{"compound": "InCr2FeO4F4", "system": "two-dimensional (2D) nanosheet", "method": "DFT-PBE", "remark": "not the ground state; doubtful", "work function [eV]": 6.15}
{"compound": "SnSeTe", "system": "two-dimensional (2D) nanosheet", "method": "DFT (r2SCAN)", "remark": "doubtful", "work function [eV]": 5.14}
{"compound": "HfTiSe4", "system": "sheet", "method": "DFT-PBEsol", "work function [eV]": 5.33}
{"compound": "TiSSe", "system": "two-dimensional (2D) nanosheet", "method": "DFT-PBE", "work function [eV]": 5.44}
{"compound": "TeMoO6", "system": "two-dimensional (2D) nanosheet", "method": "DFT-PBE", "remark": "doubtful", "work function [eV]": 9.44}
{"compound": "molybdenum ditelluride", "system": "two-dimensional (2D) nanosheet", "method": "DFT-PBE", "work function [eV]": 4.59}
{"compound": "HfPtS2Te2", "system": "two-dimensional (2D) nanosheet", "method": "DFT-PBEsol", "remark": "doubtful", "work function [eV]": 4.50}
{"compound": "CuTe", "system": "sheet", "method": "PBE+D3", "work function [eV]": 4.33}
{"compound": "HfNbSe4", "system": "sheet, -0.5% uniaxial strain in its plane, at right angles to a shortest lattice vector", "method": "PBEsol+SOC", "work function [eV]": 5.01}
{"compound": "TiSnSe4", "system": "two-dimensional (2D) nanosheet, biaxially strained in plane by -0.8%", "method": "DFT-PBE", "work function [eV]": 5.75}
{"compound": "TaNbMo2Se8", "system": "two-dimensional (2D) nanosheet, -0.75% in-plane uniaxial strain perpendicular to the shortest lattice vector", "method": "DFT (LDA)", "work function [eV]": 5.72}
{"compound": "tungsten disulphide", "system": "two-dimensional (2D) nanosheet, uniaxial Δa/a0 = +3%, with a the shortest lattice vector", "method": "DFT-PBEsol", "work function [eV]": 5.71}
{"compound": "HfSnS2Te2", "system": "sheet", "method": "RPBE", "remark": "doubtful", "work function [eV]": 5.24}
{"compound": "HfVS4", "system": "sheet, on the lattice of HfVSe4", "method": "DFT (LDA)", "work function [eV]": 6.13}
{"compound": "SnReS4", "system": "two-dimensional (2D) nanosheet", "method": "WC", "work function [eV]": 5.54}
{"compound": "WReS4", "system": "sheet", "method": "DFT (LDA)", "work function [eV]": 4.66}
{"compound": "Nb2CO2", "system": "sheet, +1% biaxial strain in its plane", "method": "DFT-PBEsol", "work function [eV]": 5.69}
{"compound": "GeGa2Te4", "system": "two-dimensional (2D) nanosheet", "method": "PW91", "remark": "doubtful", "work function [eV]": 5.10}
{"compound": "CuGaAsCl", "system": "sheet", "method": "DFT (r2SCAN)", "remark": "doubtful", "work function [eV]": 4.34}
{"compound": "TiSeTe", "system": "sheet, on the lattice of MoSeTe", "method": "DFT-PBE", "work function [eV]": 5.01}
{"compound": "NbMoS3Se", "system": "sheet", "method": "DFT (LDA)", "remark": "doubtful", "work function [eV]": 6.25}
{"compound": "PdNb2S6", "system": "two-dimensional (2D) nanosheet, biaxially strained in plane by +2%", "method": "DFT-PBE", "work function [eV]": 5.70}
{"compound": "Ti3SnS8", "system": "sheet", "method": "DFT-PBE", "work function [eV]": 6.17}
{"compound": "CoNiO4", "system": "sheet, +2% uniaxial strain along a shortest lattice vector, other dimensions held", "method": "DFT-PBE", "work function [eV]": 7.66}